First-principles data

Li5 P1 S1 in P4/mmm, #123 by GGA-PBEsol → lowest optical phonon at the zone centre (negative if imaginary) 166.7 cm⁻¹, mean electronic relative permittivity 5.825, long-wavelength refractive index (mean over directions) 2.413, birefringence (extraordinary less ordinary index) -0.012
LiZrPdIn in F-43m by PBE0 → calculated smallest direct gap 2.061 eV
cesium yttrium thallium selenide (CsY₂TlSe₄) in P6̄m2, #187 by GGA-PBEsol → bulk modulus 41 GPa
As2 B2 In2 P1 Sb1 in Pm, #6 by r²SCAN (remark: doubtful: the k-mesh, or the interpolation on it, may be too coarse) → lowest optical phonon at the zone centre (negative if imaginary) 58.31 cm⁻¹
scandium cobalt carbide (ScCoC₂) in Amm2, #38 by r²SCAN (remark: doubtful) → mean Fermi velocity 2.517 10⁵ m/s
As1 In4 N2 P1 in Pm, #6 by r²SCAN → lattice constant a 6.470 Å, lattice constant b 3.855 Å, lattice constant c 6.712 Å, density 5.885 g/cm³, mean distance to the nearest neighbour 2.284 Å, β of the conventional cell 90.04 °
Cs2 S1 Se3 Sn2 Sr1 in Cm, #8 by HSE → density 4.513 g/cm³, mean distance to the nearest neighbour 2.886 Å, lattice constant a 18.40 Å, lattice constant b 4.251 Å, lattice constant c 9.081 Å, β of the conventional cell 117.0 °
Br2 Nb1 Te2 in P1̄, #2 by rVV10 → hole mass (harmonic mean over directions) 1.109 m_e, shear modulus (Hill average) 13.92 GPa, Young's modulus (Hill average) 35.66 GPa, Poisson's ratio (Hill average) 0.281
cadmium tantalum niobium nitride (Cd₄TaNbN₆) in C2, #5 by GGA-PBEsol → formation energy -0.24 eV per atom
Al2S2Se in I41md by r²SCAN → hole mass (harmonic mean over directions) 1.922 m_e
Ga2 Ge3 In1 La3 Y3 in C2, #5, biaxial ε∥ = +3%, (001) plane by r²SCAN → lattice constant a 9.697 Å, lattice constant b 11.63 Å, lattice constant c 6.054 Å, density 5.832 g/cm³, mean distance to the nearest neighbour 2.913 Å, shortest distance from Ge to its first shell of neighbours 2.693 Å
Al1 La1 S1 Se1 in Pm, #6, biaxial ε∥ = +0.8%, (001) plane by GGA-PBEsol → energy relative to the unstrained cell 1.122 meV/atom, mean in-plane stress, positive in tension 0.982 GPa
radium gallium hydride (RaGa₂H₆) in R3m, #160 by N12 (remark: doubtful: it includes the strain energy of another functional's geometry) → formation energy 0.03 eV per atom
Ba2 Mg4 S1 Se5 in C2, #5 by GGA-PBEsol → electron effective mass 0.40 electron masses
Ba4SnSiO8 in Pm by r²SCAN → volume 18.6 Å³ per atom
beryllium cadmium sulfide (BeCd₃S₄) in I4̄2m, #121 by GGA-PBEsol (remark: without LO-TO splitting) → highest zone-center phonon 505 cm⁻¹